DFT results

a-Ga-Zn-O (cation ratio Ga:Zn = 5:1), Ga atom (bonded to 4 O; 3.75 Å from the defect) at an O vacancy holding two H (charge +2; as one H on metal and a hydroxyl; the missing O was bonded to 3 Ga; nearest metals Ga at 1.8 Å, Ga at 1.8 Å, Ga at 2.5 Å, Ga at 3.3 Å and Ga at 3.4 Å) by LAK on r2SCAN geometries (remark: such values missed their lab check; a learned potential made the glass) -> quadrupole coupling C_Q of ⁷¹Ga 13.1 MHz
a-Ga-Zn-O (cation ratio Ga:Zn = 2:1), Ga atom (bonded to 4 O; 3.32 Å from the defect) at an O vacancy holding one H (charge +1; as H on metal; the missing O was bonded to 3 Ga; nearest metals Ga at 1.6 Å, Ga at 2.7 Å, Ga at 3.2 Å, Ga at 3.4 Å and Zn at 3.4 Å) by LAK on r2SCAN geometries (remark: such values missed their lab check; a learned potential made the glass) -> quadrupole coupling C_Q of ⁷¹Ga -28.6 MHz
a-In–Ga–Zn–O with cation ratio In:Ga:Zn = 3:2:1, Ga atom (bonded to 5 O at 1.85 to 2.04 Å), defect-free, quenched sample 3 by HSE06 on r2SCAN geometries (remark: such values missed their lab check; a learned potential made the glass) -> quadrupole coupling C_Q of ⁷¹Ga 10.3 MHz
a-In–Ga–Zn–O with cation ratio In:Ga:Zn = 1:4:1, Ga atom (bonded to 4 O at 1.82 to 1.88 Å) (the 2nd highest in coupling of 3 such), defect-free, quenched sample 4 by HSE06 on r2SCAN geometries (remark: such values missed their lab check; a learned potential made the glass) -> quadrupole coupling C_Q of ⁷¹Ga 16.9 MHz
a-Ga-Zn-O (cation ratio Ga:Zn = 1:1), Ga atom (bonded to 5 O; 3.78 Å from the defect) at an O vacancy holding one H (charge +1; as H on metal; the missing O was bonded to 2 Ga and 1 Zn; nearest metals Ga at 1.8 Å, Ga at 2.7 Å, Zn at 3.0 Å, Zn at 3.5 Å and Ga at 3.6 Å) by DFT (r2SCAN) (remark: such values missed their lab check; a learned potential made the glass) -> quadrupole coupling C_Q of ⁷¹Ga -20.0 MHz, field-gradient asymmetry η 0.47
amorphous form of Ga2O3, Ga atom (bonded to 4 O at 1.80 to 1.86 Å), defect-free, quenched sample 7 by HSE06 on r2SCAN geometries (remark: such values missed their lab check; a learned potential made the glass) -> quadrupole coupling C_Q of ⁷¹Ga -18.3 MHz
amorphous In-Ga oxide (In:Ga = 1:5), Ga atom (bonded to 4 O at 1.80 to 1.88 Å) (the higher in coupling of 2 such), defect-free, quenched sample 7 by HSE06 on r2SCAN geometries (remark: such values missed their lab check; a learned potential made the glass) -> quadrupole coupling C_Q of ⁷¹Ga -20.6 MHz
a-In-Ga-O (cation ratio In:Ga = 1:2), Ga atom (bonded to 5 O; 3.34 Å from the defect) at an O vacancy holding one H (charge -1; as H on metal; the missing O was bonded to 1 In and 3 Ga; nearest metals Ga at 1.7 Å, Ga at 1.9 Å, Ga at 2.2 Å, In at 2.5 Å and Ga at 3.4 Å) by DFT (r2SCAN) (remark: such values missed their lab check; a learned potential made the glass; it may ionize in a larger cell; metals trap two of the electrons, and in HSE06 such forms are almost never as stable as charge +1) -> quadrupole coupling C_Q of ⁷¹Ga 14.5 MHz, field-gradient asymmetry η 0.62
a-In–Ga–Zn–O with cation ratio In:Ga:Zn = 2:1:2, Ga atom (bonded to 4 O; 3.56 Å from the defect) at interstitial H (charge +1; as a hydroxyl; nearest metals Zn at 2.4 Å, In at 2.7 Å, In at 2.7 Å, In at 2.8 Å and Zn at 2.9 Å) by DFT (r2SCAN) (remark: such values missed their lab check; a learned potential made the glass) -> quadrupole coupling C_Q of ⁷¹Ga 12.6 MHz, field-gradient asymmetry η 0.88
amorphous In-Ga-Zn oxide (In:Ga:Zn = 2:3:1), Ga atom (bonded to 4 O at 1.81 to 1.92 Å) (the higher in coupling of 2 such), defect-free, quenched sample 8 by DFT (r2SCAN) (remark: such values missed their lab check; a learned potential made the glass) -> quadrupole coupling C_Q of ⁷¹Ga 33.6 MHz, field-gradient asymmetry η 0.44